Simulation summary

At the PBEsol level, In4NPAs2 [Cm] (+0.8% biaxial strain in the (001) plane) shows a cell length a of 15.12 angstrom, a cell parameter along the b axis of 4.101 angstrom, a unit-cell edge length c of 7.014 angstrom, a ρ of 5.652 g/cm³, a ⟨dNN⟩ of 2.389 angstrom and a shortest center-to-vertex distance in the As coordination polyhedron of 2.563 angstrom.
At the PBEsol level, rhombohedral CdZnSi2O6 [R3] (uniaxial strain ∥ [1-100]: +2%) shows a unit-cell edge length c of 14.45 angstrom, a ρ of 5.550 g/cm³, a ⟨dNN⟩ of 1.843 angstrom, a shortest center-to-vertex distance in the Cd coordination polyhedron of 2.155 angstrom, a maximum distance from Cd to its first-shell neighbors of 2.471 angstrom and a mean strain normal to the load axis of -0.578 %.
According to LDA, trigonal Pt4SSe3Te4 [P3m1] has an average DOS within approximately ±0.4 eV of the Fermi level of 0.349 states/eV per atom.
At the PET-MAD-S 1.6 (machine-learned potential) level, tetragonal LuAgSSe [I4_1md] shows a lowest zone-center optical phonon frequency (negative if imaginary) of 26.04 cm-1.